DFT results

We ran PET-OMAD-S (machine-learned potential) on Ag1 Al1 Hg2 Te4 (I4̄2m) and found that its elastic constant C44 is 20.41 GPa, its VRH Poisson's ratio is 0.352, its isotropic aggregate V_P is 3.072 km s⁻¹, its transverse sound velocity v_t of the polycrystalline aggregate is 1.466 km s⁻¹ and its θ_D from the mean sound velocity is 154.2 K. We ran PET-MAD-S 1.6 (machine-learned potential) on Cs3 K3 S2 Se3 Te1 (R3) and found that its elastic constant C44 is 8.93 GPa, its ω_max(Γ) of the simulation cell is 376.6 1/cm, its VRH Poisson's ratio is 0.278, its isotropic aggregate V_P is 2.759 km s⁻¹, its transverse sound velocity v_t of the polycrystalline aggregate is 1.531 km s⁻¹ and its θ_D from the mean sound velocity is 148.3 K. We ran SevenNet-0 (machine-learned potential) on Ag1 Nb3 Ru4 (I4/mmm) and found that its elastic constant C44 is 29.72 GPa, its VRH Poisson's ratio is 0.427, its isotropic aggregate V_P is 4.729 km s⁻¹, its transverse sound velocity v_t of the polycrystalline aggregate is 1.688 km s⁻¹ and its θ_D from the mean sound velocity is 226.0 K. When Cd1 O4 Zn3 (R3m) is calculated with SevenNet-l3i5 (machine-learned potential), the elastic constant C44 is 24.02 GPa, the VRH Poisson's ratio is 0.383, the isotropic aggregate V_P is 5.324 km s⁻¹, the transverse sound velocity v_t of the polycrystalline aggregate is 2.315 km s⁻¹ and the θ_D from the mean sound velocity is 327.3 K. When Rh1 Sc3 Zn2 (P4/mmm) is calculated with PET-OMat-S (machine-learned potential), the elastic constant C44 is 54.18 GPa, the VRH Poisson's ratio is 0.301, the isotropic aggregate V_P is 5.030 km s⁻¹, the transverse sound velocity v_t of the polycrystalline aggregate is 2.683 km s⁻¹ and the θ_D from the mean sound velocity is 339.7 K. When Br2 I1 K1 (R3̄m) is calculated with LDA, the elastic constant C44 is -1.22 GPa. When C5 Nb2 V1 W2 (P3m1) is calculated with PET-OMat-S (machine-learned potential), the elastic constant C44 is 115.0 GPa, the VRH Poisson's ratio is 0.282, the isotropic aggregate V_P is 7.160 km s⁻¹, the transverse sound velocity v_t of the polycrystalline aggregate is 3.947 km s⁻¹ and the θ_D from the mean sound velocity is 593.1 K. We ran SevenNet-l3i5 (machine-learned potential) on Li1 Na1 Rb2 S2 (P4̄m2) and found that its elastic constant C44 is 10.72 GPa, its VRH Poisson's ratio is 0.280, its isotropic aggregate V_P is 3.768 km s⁻¹, its transverse sound velocity v_t of the polycrystalline aggregate is 2.084 km s⁻¹ and its θ_D from the mean sound velocity is 231.9 K. When Mo1 Nb6 Pd1 (I4/mmm) is calculated with PET-MAD-S 1.6 (machine-learned potential), the elastic constant C44 is 44.74 GPa, the VRH Poisson's ratio is 0.341, the isotropic aggregate V_P is 4.899 km s⁻¹, the transverse sound velocity v_t of the polycrystalline aggregate is 2.408 km s⁻¹ and the θ_D from the mean sound velocity is 310.8 K. We ran PET-OMAD-S (machine-learned potential) on Ca1 P2 Ta1 (R3̄m) and found that its elastic constant C44 is 87.04 GPa, its VRH Poisson's ratio is 0.243, its isotropic aggregate V_P is 5.444 km s⁻¹, its transverse sound velocity v_t of the polycrystalline aggregate is 3.172 km s⁻¹ and its θ_D from the mean sound velocity is 394.5 K. We ran EAM (force field) on Al1 Pt6 Ta1 (P4/mmm) and found that its elastic constant C44 is 64.15 GPa, its VRH Poisson's ratio is 0.408, its isotropic aggregate V_P is 3.872 km s⁻¹, its transverse sound velocity v_t of the polycrystalline aggregate is 1.522 km s⁻¹ and its θ_D from the mean sound velocity is 206.4 K. When Ag1 Cu1 Mg1 (P4/nmm) is calculated with PET-MAD-S 1.6 (machine-learned potential), the elastic constant C44 is 58.44 GPa, the VRH Poisson's ratio is 0.323, the isotropic aggregate V_P is 4.050 km s⁻¹, the transverse sound velocity v_t of the polycrystalline aggregate is 2.070 km s⁻¹ and the θ_D from the mean sound velocity is 275.0 K. When Cd5 O1 S4 (I4̄m2) is calculated with PET-OMAD-S (machine-learned potential), the elastic constant C44 is 21.82 GPa, the VRH Poisson's ratio is 0.389, the isotropic aggregate V_P is 4.122 km s⁻¹, the transverse sound velocity v_t of the polycrystalline aggregate is 1.760 km s⁻¹ and the θ_D from the mean sound velocity is 209.2 K. When Ir1 Na1 Te2 (P3̄m1) is calculated with PET-OMAD-S (machine-learned potential), the elastic constant C44 is 21.14 GPa, the VRH Poisson's ratio is 0.278, the isotropic aggregate V_P is 3.372 km s⁻¹, the transverse sound velocity v_t of the polycrystalline aggregate is 1.868 km s⁻¹ and the θ_D from the mean sound velocity is 212.3 K. We ran PET-OMat-S (machine-learned potential) on Al2 Cu1 P1 Se2 (I4̄m2) and found that its elastic constant C44 is 42.95 GPa, its VRH Poisson's ratio is 0.293, its isotropic aggregate V_P is 5.396 km s⁻¹, its transverse sound velocity v_t of the polycrystalline aggregate is 2.918 km s⁻¹ and its θ_D from the mean sound velocity is 347.7 K. We ran PET-OMAD-S (machine-learned potential) on BaSrAg2P2 (P-3m1) and found that its elastic constant C44 is 32.39 GPa, its VRH Poisson's ratio is 0.240, its isotropic aggregate V_P is 4.201 km s⁻¹, its transverse sound velocity v_t of the polycrystalline aggregate is 2.457 km s⁻¹ and its θ_D from the mean sound velocity is 281.9 K. When Ag1 Mg2 Sc1 (F4̄3m) is calculated with HSE, the elastic constant C44 is 54.30 GPa, the VRH Poisson's ratio is 0.269, the isotropic aggregate V_P is 4.900 km s⁻¹, the transverse sound velocity v_t of the polycrystalline aggregate is 2.753 km s⁻¹ and the θ_D from the mean sound velocity is 334.1 K. We ran PET-OMAD-S (machine-learned potential) on Ba1 Ge1 H1 In1 (P3m1) and found that its elastic constant C44 is 32.95 GPa, its VRH Poisson's ratio is 0.213, its isotropic aggregate V_P is 3.617 km s⁻¹, its transverse sound velocity v_t of the polycrystalline aggregate is 2.183 km s⁻¹ and its θ_D from the mean sound velocity is 252.2 K. We ran PET-OMat-S (machine-learned potential) on In1 K1 O8 W2 (P3̄m1) and found that its elastic constant C44 is 13.02 GPa, its VRH Poisson's ratio is 0.261, its isotropic aggregate V_P is 3.369 km s⁻¹, its transverse sound velocity v_t of the polycrystalline aggregate is 1.915 km s⁻¹ and its θ_D from the mean sound velocity is 237.3 K. We ran PET-OMat-S (machine-learned potential) on PbGe3 (P-4m2) and found that its elastic constant C44 is 31.46 GPa, its VRH Poisson's ratio is 0.284, its isotropic aggregate V_P is 3.538 km s⁻¹, its transverse sound velocity v_t of the polycrystalline aggregate is 1.943 km s⁻¹ and its θ_D from the mean sound velocity is 211.0 K. We ran SevenNet-0 (machine-learned potential) on Ca1 Ru1 Se6 Sr2 (I4/m) and found that its elastic constant C44 is 11.79 GPa, its VRH Poisson's ratio is 0.376, its isotropic aggregate V_P is 3.705 km s⁻¹, its transverse sound velocity v_t of the polycrystalline aggregate is 1.653 km s⁻¹ and its θ_D from the mean sound velocity is 186.4 K. We ran MACE-MPA-0 (machine-learned potential) on Ga1 N1 Sr1 (P4/nmm) and found that its elastic constant C44 is 13.68 GPa, its VRH Poisson's ratio is 0.304, its isotropic aggregate V_P is 4.140 km s⁻¹, its transverse sound velocity v_t of the polycrystalline aggregate is 2.197 km s⁻¹ and its θ_D from the mean sound velocity is 272.5 K. We ran MACE-MPA-0 (machine-learned potential) on Ba3 O1 S4 Si1 (R3m) and found that its elastic constant C44 is 6.58 GPa, its VRH Poisson's ratio is 0.376, its isotropic aggregate V_P is 3.921 km s⁻¹, its transverse sound velocity v_t of the polycrystalline aggregate is 1.746 km s⁻¹ and its θ_D from the mean sound velocity is 192.2 K. When Cl6 In2 Pb1 (R3) is calculated with PET-MAD-S 1.6 (machine-learned potential), the elastic constant C44 is 7.53 GPa, the VRH Poisson's ratio is 0.357, the isotropic aggregate V_P is 2.020 km s⁻¹, the transverse sound velocity v_t of the polycrystalline aggregate is 0.953 km s⁻¹ and the θ_D from the mean sound velocity is 103.8 K.